Q: What does DFT (PBEsol) give for LuAu2 in P6/mmm (+3.6% uniaxial strain along [0001], other dimensions held)?
A: The density of states within about 0.2 eV of the Fermi level is 0.596 states/eV per atom, the mean Fermi velocity is 5.986 10⁵ m/s and the uniaxial stress, positive in tension is 4.199 GPa.